Simulation summary

crystal & space group & system & method & result \\
\hline
Zr2GeSiO8 & I-4 & -3% uniaxial strain along [100], other dimensions held & PET-OMAD-S (machine-learned potential) & E$_{strained}$ − E$_{unstrained}$ 11.92 meV per atom; uniaxial normal stress (compression negative) -12.93 GPa \\
BVC$_2$ & P6$_3$mc, No. 186 & - & PBEsol & ΔE$_f$ 0.4 eV atom⁻¹ \\
W$_3$S$_4$Se$_2$ & - & 2D sheet, biaxial in-plane strain ε = +1.5% & PW91 & theoretical minimum direct band gap 1.679 eV \\
W-Cu-Al compound WCu$_2$Al & Fm$\bar{3}$m, No. 225 & - & MACE-MPA-0 (machine-learned potential) & bulk modulus 199 GPa \\
MgHg$_3$Zn$_4$S$_8$ (magnesium mercury zinc sulfide) & Pm, No. 6 & +2.25% uniaxial deformation along [100], cell otherwise fixed & PBEsol & reciprocal of the direction-averaged inverse hole effective mass 0.306 m₀; E$_{strained}$ − E$_{unstrained}$ 3.058 meV per atom; uniaxial normal stress (compression negative) 2.127 GPa \\
BaSrOS & R3m & - & SevenNet-l3i5+D3(BJ) (machine-learned potential) & bulk modulus 57 GPa \\
cesium selenide & - & 2D sheet & PBE & EA 1.0 eV \\
Ga$_7$P$_6$As & R3m, No. 160 & under +6.75% shear between [0001] and [1$\bar{1}$00] & PBE & reciprocal of the direction-averaged inverse hole effective mass 0.197 m₀; E$_{strained}$ − E$_{unstrained}$ 13.92 meV per atom; shear component of the stress tensor 3.150 GPa \\